## WF$_6$ (g) + 3 HCOOH (g) = W (s) + 3 CO$_2$ (g) + 6 HF (g)
rev-vdW-DF2 results
remark: this method missed its lab check, putting depositions too far uphill
electronic energy of reaction: 2.80 eV
reaction free energy at 200 °C with each gas at 1 bar: -0.54 eV
reaction free energy at 300 °C with each gas at 1 bar: -1.20 eV
reaction free energy at 400 °C with each gas at 1 bar: -1.85 eV

## a single Ga adatom on Ir(100)
r²SCAN+rVV10 results
remark: this method missed its lab check on barriers
lowest hopping diffusion barrier: 0.908 eV
adatom–surface atom exchange barrier, E$_{ex}$: 1.484 eV

## a-InGaO (In:Ga = 2:1), Ga atom (bonded to 4 O; to 5 O without the defect; 2.65 Å from the defect) at interstitial H (charge -1; as H on metal; nearest metals In at 1.8 Å, In at 2.0 Å, Ga at 2.7 Å, In at 3.5 Å and In at 3.6 Å)
HSE06 on r²SCAN geometries results
remark: such values missed their lab check; a learned potential made the glass; usually not the lowest form at this charge; includes a lasting rearrangement of the glass; the sign means little, as η is near 1
nuclear quadrupole coupling constant C_Q of ⁷¹Ga: -13.6 MHz

## (101)-oriented alpha-cristobalite SiO$_2$ with 4.9 Q3 Si-OH surface sites per nm², band of the Zn-O stretch of OH bonded to Zn (mixed with the Zn-O stretch of O bonded to Si and Zn; one mode per cell) at the reacting site before the step Zn-O-H* + HfCl4 → Zn-O-HfCl3* + HCl (earlier: ZnMe2 binds at O-H and loses Me as CH4, then H2O replaces the grafted group's Me with OH, releasing CH4), cell covering 1.6 square nanometres
r²SCAN+rVV10 results
remark: less sure, as it couples to atoms that were held
share of the assigned vibration in the band: 55 %

## Ge monovacancy near the interface between GeO$_2$ and Ge(001), Ge side of interface 1, 7.9 Å in, site bound to 4 Ge
HSE06 results
remark: one site in one model; one charge is only metastable; not converged with the cell's size; this method missed its lab check
E$_t$ − E$_v$ (-2/-3), a-GeO$_2$: 4.21 eV
E$_C$ − E$_t$ (-2/-3, a-GeO$_2$): 0.98 eV

## NF$_3$ adsorption on OH- and H-covered Ge(100)-2×1, one OH and one H per dimer, all OH on the same side of the row, undissociated, 0.78 molecules/nm²
RPBE-D3//r²SCAN+rVV10 results
remark: not checked against measurements; at best metastable, as a reacted form is lower in r2SCAN+rVV10
adsorption energy E$_{ads}$ (negative = exothermic): -0.11 eV

## amorphous GeS2, one CH4 molecule, at one cell's bottleneck, centred 2.3 Å from the nearest atom of the undisturbed glass, closest contact H to S 2.63 Å, at the transition state
r²SCAN+rVV10 results
remark: a learned potential made the glass; the top is approximate, as no saddle converged
ω$_{harm}$ of the guest (13th highest mode, fixed host): 210 1/cm
ω$_{harm}$ of the guest (14th highest mode, fixed host): 130 1/cm

## bare rutile TiO2(110), Cl atom (in Cl3Si; bonded to Si, and to Ti of the surface; Cl-Si 2.18 Å, Cl-surface Ti 2.66 Å) of the adsorbed product of the step Si2Cl6 → SiCl3* + SiCl3* (SiCl3 = trichlorosilyl), coverage 0.87 per nm²
r²SCAN on r²SCAN+rVV10 geometries results
remark: the product may have lower forms
ground-state partial charge on Cl from Bader analysis: -0.71 e
final-state Bader charge of Cl, including the core-hole charge: -0.02 e
adsorbate Bader electron gain in the core-hole state (overstates charge transfer): 0.25

## aqueous [VOCl$_2$(OH)(H$_2$O)]⁻ + H$_2$O + H⁺ + e⁻ → [VCl$_2$(OH)$_2$(H$_2$O)$_2$]⁻
ωB97M-V/C-PCM//B3LYP-D4 with no outer waters results
remark: the same calculation in ωB97M-V/SMD missed its lab check
E° vs SHE: 0.33 V

## reaction Rh(EtCp)(CO)2* → Rh(EtCp)(CO)* + CO* on Rh(111) precovered with 5.7 NH per nm², 1.57 nm² of surface per periodic cell
rev-vdW-DF2 results
remark: this method missed its lab check on clean surfaces' barriers
reaction barrier measured from the adsorbed reactant: 0.19 eV
energy of the activated complex relative to the reactant in the gas phase: -2.27 eV
transition-state destabilisation relative to the clean surface, both energies referenced to the gas (positive = less stable): 1.06 eV

## single F atom inserted into amorphous Ta$_{50}$C$_{25}$N$_{25}$, one simulated sample, most stable site, local environment of Ta at 2.12, 2.16 and 2.52 Å, neglecting zero-point motion
PBEsol on rescaled r²SCAN geometries results
remark: not checked against measurements; a site's energy may be too low, if the glass itself settled; a most stable site has a host atom moved to another place, and a lower one may have been missed; a learned potential made the glass
E$_{sol}$ (most stable site, per atom, vs. F$_2$ gas): -4.00 eV

## aminated monoclinic HfO2(001), with 3.8 bridging NH2 and 3.8 bridging OH per nm², then modified (NH2 replaced by Cl: 3.8 per nm²), recoil ejection of HfCl from the surface, HfCl with its shared ligands kicked outward normal to the surface, its Hf bonded to 5 surface O atoms and its Cl atoms making 1 bonds to surface Hf, Hf 2.26 Å under the uppermost atom, 1.06 nm², 0 K
r²SCAN+rVV10 on r²SCAN geometries results
remark: not checked against measurements
frozen-geometry removal energy E$_{rem}$ of neutral HfCl: 20.44 eV

## AlSc in Pm$\bar{3}$m, suspended (111)-oriented film, 0.68 nm in thickness,, atomic layers: 7, termination: Al on both faces
RPBE on rescaled r²SCAN geometries results
density of states at the Fermi level: 0.557 states/(eV atom)

## CoSi$_2$ in Fm$\bar{3}$m, antisite mixing between the sublattices, Bragg–Williams order parameter 0.89, with 1 for perfect order and 0 for complete disorder, initialized ferromagnetically
PBEsol results
density of states at the Fermi level: 0.34 states/(eV atom)
energy per atom relative to the perfect crystal: 0.077 eV per atom

## (22$\bar{4}$3) twin GB in TaN (WC prototype)
PBEsol + Landauer transport results
remark: the same calculation in r2SCAN missed its lab check on pure metals' clean boundaries; sensitive to the cell, as the crystal has few channels; its magnetic state is unsure
AR: 81.0 fΩ m²
mean electron reflection probability: 77.0 %
specific Landauer conductance (per unit area): 0.009509 ×10¹⁵ S/m²

## polar orthorhombic (Pca21) Hf$_{0.5}$Zr$_{0.5}$O$_2$ with Ti on 12.5% of the cation sites, coherent with the (001) plane of the polar phase at +2% biaxial strain, in its own most stable orientation, one SQS supercell (Hf$_{14}$Zr$_{14}$Ti$_4$O$_{64}$)
LDA results
remark: not checked against measurements
theoretical band gap E$_g$ (counting any defect levels): 2.99 eV

## atomic N adsorbed on amorphous Si2N2O with 1.7 NH2, 3.4 OH and 3.4 NH per nm², areal density of adsorbates: 0.85 nm⁻²
r²SCAN+rVV10 results
remark: one small patch, and a learned potential made the glass; the surface is metastable, as it has a lower form; a bond of the surface opens
minimum N-Si distance between adsorbate N and surface Si: 1.76 Å
shortest interfacial N–N bond (adsorbate–surface): 1.38 Å

## β-Si$_3$N$_4$(0001) with 6.0 Si–H bonds and 6.0 NH groups per nm², one impact of a neutral 25 eV Ar atom, perpendicular incidence, target point 0.1 Å from the highest Si, line 0.90 Å from H lying 1.0 Å above the top and 0.10 Å from Si lying 0.1 Å below the top, substrate at 0 K, depth zero at the host's highest atom and negative above it
r²SCAN molecular dynamics results
remark: one trajectory, not a mean
kinetic energy (KE) of the bombarding particle after 1.2 fs: 25.00 eV
kinetic energy (KE) of the bombarding particle after 7.1 fs: 24.83 eV
kinetic energy (KE) of the bombarding particle after 13 fs: 23.68 eV
kinetic energy (KE) of the bombarding particle after 18.9 fs: 20.53 eV
kinetic energy (KE) of the bombarding particle after 26.3 fs: 9.71 eV
kinetic energy (KE) of the bombarding particle after 28.4 fs: 5.15 eV

## RuSi in Pm$\bar{3}$m, solute Ti atoms, chemical potentials bounded by the elemental phases or spontaneous vacancy formation, competing compounds not considered
r²SCAN results
remark: this method missed its lab check; this route is in doubt
equilibrium E$_a$ for Ru-vacancy-assisted diffusion from the ground-state site, Ru-rich: 6.33 eV
equilibrium activation energy Q for diffusion via Ru vacancies in the Si-rich limit, measured from its lowest-energy site: 5.51 eV

## Al vacancy close to the Si$_3$N$_4$/Al$_{0.25}$Ga$_{0.75}$N interface for the two polar orientations of Al$_{0.25}$Ga$_{0.75}$N, Al$_{0.25}$Ga$_{0.75}$N side of interface 1 (metal face (0001), against Si$_3$N$_4$), 3.2 Å deep, coordinated by 4 N
HSE06 results
remark: one site in one model; this method missed its lab check
isotropic 14N hyperfine parameter at the most spin-polarized atom in charge state 0: 12.1 MHz

## ordered Hf$_{0.5}$Zr$_{0.5}$O$_2$ in Pc, Fe substitutional on Hf (FeHf), polar orthorhombic phase, Hf and Zr in alternate (001) planes, charge +1, spin 5/2, about C1 symmetry, nucleus: Fe with 6 O at 1.86 to 2.16 Å, part of the defect and with the most spin
DD-PBE0 on HSE06 geometries results
remark: transition-metal guests' couplings missed their lab check; a lower, rearranged state exists; the orbital term is left out, and may be large
⁵⁷Fe isotropic HFC constant: -11.8 MHz
anisotropic ⁵⁷Fe hyperfine coupling constant b (A∥ = a + 2b): 2.54 MHz

## individual Zr atom on a free-standing 1H-WS$_2$ membrane with a hole of one W atom and the six S atoms bonded to it
HSE06+rVV10 on r²SCAN+rVV10 geometries results
remark: the same calculation in r2SCAN+rVV10 missed its lab check; the empty opening is metastable
E$_{ads}$ at the most favorable site, referenced to the isolated atom, positive for binding: 9.23 eV
saddle-point energy for passing through, measured from the free-atom limit: -8.99 eV
energy relative to an adatom on the pristine sheet at its deepest site: -6.89 eV
transition-state energy for passing through the sheet, relative to an adatom on the pristine sheet: -6.64 eV

## Au on the Si site near the interface of Si$_4$O$_5$N$_2$ on Si(001), located in Si, interface 1 at a distance of 3.4 Å
HISS results
remark: one site in one model; shallow levels aren't counted
thermodynamically stable charge state with the Fermi level at the Si valence band maximum: 1 e
defect charge state with the Fermi level at the Si conduction band edge: -1 e

## H interstitial in an amorphous In-Hf mixed oxide (In:Hf = 5:1 by moles of metal), E$_F$ at CBM, ½H$_2$ as reference state, 155-atom structure no. 2
r²SCAN results
remark: a learned potential made the glass; not checked against measurements
formation energy of the energetically most favourable site, charge +1: -1.04 eV
ΔE$_f$(q = -1) at the lowest-energy site, with q = -1 limited to the hydride: 1.11 eV

## MgAl2O4 spinel in Fd-3m, W on Al's site
r²SCAN with HSE06 band edges results
no-phonon line energy for hole trapping by the defect in charge state 0: 4.05 eV
relaxation energy for hole capture in charge state 0: 1.23 eV
mean phonon energy of the q → q + 1 hole-capture transition with q = 0: 81 meV
Huang–Rhys factor S (lower bound, hole capture, q = 0): 15.2
classical activation energy for non-radiative capture of a hole by the defect with charge 0: 1.60 eV
emission linewidth at 300 K for hole capture by the 0 charge state: 0.78 eV

## monoclinic Ga$_2$O$_3$, Li–Li complex (LiGa–LiGa), charge -1, spin 1/2, on the Ga site with 4 O at a mean 1.84 Å and the Ga site with 4 O at a mean 1.84 Å, about C2 symmetry, nucleus: Ga with 4 O at 1.83 to 1.86 Å, 1.84 Å from the atom with the most spin, mean of 2 alike
r²SCAN on HSE06 geometries results
⁶⁹Ga quadrupolar coupling constant C$_Q$: -14.3 MHz
N↑ − N↓ in the atom's Voronoi cell: -0.004 electrons

## AlIr in Pm$\bar{3}$m, vacancy-mediated migration of K, occupying the Ir lattice site, associated with a missing Ir atom
PBEsol on r²SCAN geometries results
remark: not checked against measurements; an upper bound; activation energies built on it missed their lab check
barrier to long-range 3D migration: 4.60 eV
highest transition-state energy among the impurity hops, referenced to the ground-state impurity–vacancy complex: 1.01 eV

## Si-O bond cleavage of cluster Si(CF$_3$)(OH)$_2$-OSiH$_3$ (modelling a low-k film or a silane monolayer) by aqueous H$_3$PO$_4$, plus 3 explicit H2O, etchant conc. 1 M, proceeding associatively
ωB97M-V/SMD//B3LYP-D4 results
remark: this method missed its lab check
Gibbs energy of activation at 25 °C taken as the largest increase from the reactants or any preceding minimum: 47.3 kJ mol⁻¹
log10 of the reaction rate per bond in 1/s from the Eyring equation at 25 °C with 1 M etchant: 4.5
log_10 of the second-order transition-state theory rate constant per bond in M⁻¹ s⁻¹ (25 °C, dilute limit): 4.5

## the gas-phase ligand exchange MoBr4 + SiH(CH3)3 → MoHBr3 + SiBr(CH3)3
ωB97X-D3(BJ) results
first reactant's reacting Mo–Br bond length: 2.36 Å
first-reactant Mayer bond order for the Mo–Br bond that undergoes reaction: 1.17
atomic charge of Mo in the first reactant from Hirshfeld population analysis: 0.49 e
length of the reacting Si–H bond in the second reactant: 1.49 Å
Si–H Mayer bond order in the second reactant (reacting bond): 0.94
Hirshfeld partial charge on the Si atom of the second reactant: 0.36 e

## ZrSi in Cmcm, O–vacancy complex (O$_{\mathrm{i}}$–V$_{\mathrm{Zr}}$)
r²SCAN results
remark: not checked against measurements
defect formation energy relative to the lowest-energy O site at the Zr-rich limit where a native defect becomes spontaneous: 6.42 eV
defect formation energy relative to the lowest-energy O site at the Si-rich limit where a native defect becomes spontaneous: 0.36 eV
formation energy relative to the most stable O site, at the midpoint of the chemical potential range: 2.53 eV

## rutile GeO$_2$ in P4$_2$/mnm, Mg at an interstitial site (Mg$_{\mathrm{i}}$), +2 charge state, excluding phonon scattering by free carriers, isotropic average
r²SCAN + T-matrix and Boltzmann transport results
remark: this method missed its lab check on dopants that give free carriers; the defect's scattering is probably a little low
number density of defects degrading the 300 K lattice thermal conductivity by 10%: 1.3e+19 per cm³
number density of defects degrading the 300 K lattice thermal conductivity by 50%: 2.1e+20 per cm³

## amorphous oxide with a metal composition of In:Ga:Zn = 4:1:1, In atom (bonded to 5 O at 2.02 to 2.36 Å), quenched structure 6, no defects
r²SCAN with semicore states results
remark: such values missed their lab check, which had only other elements; a learned potential made the glass; the sign means little, as η is near 1
¹¹⁵In NMR quadrupolar coupling parameter C_Q: -264 MHz